Calculated properties

- ZnSnO3 glass, reaction Zn-O + H2 → Zn-H + H-O of one molecule with one Zn-O bond, one typical site with d(Zn–O) = 1.99 Å, CN(attacked Zn) = 4 O, CN(leaving O) = 4 Zn, ∠Zn–O–Zn = 90°, 109° and 113° to this bond: PBE0-D3(BJ) on r²SCAN+rVV10 geometries (remark: a learned potential made the glass; reducing the cations instead may be far more favourable) calculated Γ–Γ gap of the periodic cell in the product configuration 3.09 eV
- HCl/In2O3(111) (bixbyite phase, coverage 6.8 nm⁻², clean starting surface), surface unit cell of 1.78 nm²: r²SCAN+rVV10 (remark: a rebuilt layer, which a real surface needn't reach; from a provisional projection) back-bond strength as mean ICOHP after modification, intact In–O bonds of surface In bonded to 1 added Cl -3.48 eV
- gaseous Al(NH3), name: amminealuminium: binary-encounter-Bethe (BEB) theory on G0W0 levels//ωB97X-D3(BJ) (remark: not checked against measurements; a structure keeps a stray imaginary mode) Maxwellian electron-impact ionization rate coefficient at Te = 2 eV 4.8e-15 m³/s, Maxwellian electron-impact ionization rate coefficient at Te = 3 eV 1.5e-14 m³/s, Maxwellian electron-impact ionization rate coefficient at Te = 5 eV 4.4e-14 m³/s, Maxwellian electron-impact ionization rate coefficient at Te = 10 eV 1.2e-13 m³/s
- inward migration of F at the mixed Ru/Si-terminated (110) surface of CsCl-type RuSi, 7 F adatoms per cell (9.6 per nm²), the least tightly bound one going from its lowest-energy adsorbed state to its lowest-energy absorbed state up to 2.15 Å deep, the rest staying on the surface: r²SCAN+rVV10 on rescaled rev-vdW-DF2 geometries (remark: not checked against measurements; metastable, as a structure with another adatom moved lies lower; the saddle leads to a state with a displaced host atom) overall activation barrier Ea (not ZPE-corrected) 4.24 eV
- wurtzite Al0.67Sc0.33N(0001) film sandwiched between two W(110) electrodes under short-circuit boundary conditions, 8 cation planes thick, ordered alloy with zigzag chains of the rarer cation, bcc W strained to fit the film, abrupt single-domain model, with 1/3 N removed for each outermost cation at its top interface: PBEsol on r²SCAN+rVV10 geometries (remark: not checked against measurements) average electron barrier of the two contacts, poled up minus poled down -0.15 eV, energy difference between the two polarisation directions (upward minus downward) 0.49 J/m^2
- β-Si3N4(10-10) with 1.5 HBr/nm² adsorbed on the bare surface, reaction HBr(g) → HBr(surface, split or whole), surface unit cell of 1.32 nm²: r²SCAN+rVV10 (remark: not checked against measurements; a rebuilt layer, which a real surface needn't reach) mean reaction energy between zero coverage and this coverage -4.32 eV, avg. reaction energy, initial coverage 0.8 nm⁻², final coverage as stated -4.44 eV
- amorphous indium gallium zinc oxide with an atomic ratio of In:Ga:Zn = 1:3:6, O atom (bonded to 2 Ga and 2 Zn; 3.00 Å from the defect) at interstitial H (charge -1; as H on metal; nearest metals Zn at 1.7 Å, Zn at 1.9 Å, Zn at 2.0 Å, Zn at 3.1 Å and Zn at 3.4 Å): LAK on r²SCAN geometries (remark: such values missed their lab check; a learned potential made the glass; usually not the lowest form at this charge; includes a lasting rearrangement of the glass) nuclear quadrupole coupling constant C_Q of ¹⁷O -2.05 MHz
- amorphous In-Ga-Zn oxide (In:Ga:Zn = 2:1:3), O atom (bonded to 2 Ga and 1 Zn at 1.83 to 2.14 Å), defect-free, quenched sample 3: DFT (r2SCAN) (remark: such values missed their lab check; a learned potential made the glass) nuclear quadrupole coupling constant C_Q of ¹⁷O 3.31 MHz, EFG tensor asymmetry 0.76
- InGaZnO4 in the amorphous phase, O atom (bonded to 1 Ga and 3 Zn; to 1 Ga and 2 Zn without the defect; 2.62 Å from the defect) at an O vacancy with one H 4.1 Å away (charge -1; as H on metal; the missing O was bonded to 2 Ga and 1 Zn; the metals nearest to the vacant site are In at 2.0 Å, In at 2.1 Å, In at 2.4 Å, Ga at 2.8 Å and Ga at 3.5 Å): DFT (r2SCAN) (remark: not checked against measurements; a learned potential made the glass; it may ionize in a larger cell; metals trap two of the electrons, and in HSE06 such forms are almost never as stable as charge +1; without the cell's charged background, about 0.2 eV higher per unit of positive charge; with the core hole its sign may differ) initial-state O 1s core-level binding energy shift relative to the O average in the defect-free film -0.21 eV, O 1s binding energy shift in the initial-state approximation, relative to the same atom without the defect 0.46 eV
- aqueous-phase reaction of NH2O⁻ with SiH(OH)2-SiH3 (Si cluster model) that breaks the Si-Si bond, extra explicit waters: 3, etchant: 1 M, mechanism: associative: PBE0-D3(BJ)/SMD//B3LYP-D4 (remark: this method missed its lab check) G(reactant complex) − G(separated reactants) at 25 °C -30.3 kJ/mol, free energy of the Si–O bond-forming transition state TS1 relative to the isolated reactants at 25 °C 7.0 kJ/mol, relative free energy ΔG of the adduct IM1 at 25 °C (separated reactants taken as zero) -2.8 kJ/mol, free energy of the second transition state (Si–Si bond breaking) with respect to the isolated reactants at 25 °C 11.3 kJ/mol, free energy of intermediate 2, with the bond cleaved and a new group on the centre, relative to the isolated reactants at 25 °C -12.0 kJ/mol, free energy of the H-transfer transition state TS3 relative to the isolated reactants at 25 °C -12.2 kJ/mol
- hexagonal La2O3 (space group P-3m1), Hf on La's site, net spin 1 μB at charge 0 and 0 μB at charge -1, in a metastable form at charge 0: HISS (remark: one charge is never the lowest (negative U); such values missed their lab check) vertical excitation energy from the defect level to the CBM, initial charge state -1 1.27 eV
- nickel disilicide (NiSi2) (space group Fm-3m, No. 225), Pt randomly substituted for Ni, concentration 9% on the nickel sublattice, 2.9 per 100 sites overall: DFT (PBEsol) DOS at EF 0.30 states/(eV atom)
- HfO2 (space group Pca21), Mg on Hf's site next to a vacancy of O, charge -1, spin 1/2, on the O site with 3 Hf at a mean 2.10 Å, about C1 symmetry, nucleus: O with 3 Hf at 2.06 to 2.15 Å and 1 Mg at 2.47 Å, 4.18 Å from the atom with the most spin: hybrid DFT (HSE06) (remark: the electron may be partly the host's own) local p-channel spin population (PAW-sphere projection) 0.008 electrons
- I in place of one Al atom 4.2 Å below the Al/Ru-terminated RuAl(110) surface: r²SCAN+rVV10 on rescaled rev-vdW-DF2 geometries (remark: the same calculation in rev-vdW-DF2 missed its lab check on pure metals; the slab may have a lower magnetic state) E_sub (I from HI(g) − ½H2(g), Al to Al(s)) 3.28 eV
- clean CuO(111), reaction CuCl2(NH3)* + 2 H* (on O) → Cu vacancy holding 2 H + CuCl2(NH3)(g) at a top Cu atom (originally bonded to 3 O), surface unit cell of 1.39 nm²: r²SCAN+rVV10 (remark: not checked against measurements; a state may be metastable; another spin state is close in energy; r2SCAN+rVV10 distorts this crystal's cell) energy cost of releasing the etch product from the surface into the gas phase 2.81 eV
- gas-phase dissociative ionization e⁻ + Ti(NCO)(NMe2)3 → Ti(NCO)(NMe2)2 + NMe2⁺ (rearranged) + 2 e⁻: B2GP-PLYP-D3(BJ)//ωB97X-D3(BJ) (remark: not checked against measurements) thermochemical threshold at 0 K 9.38 eV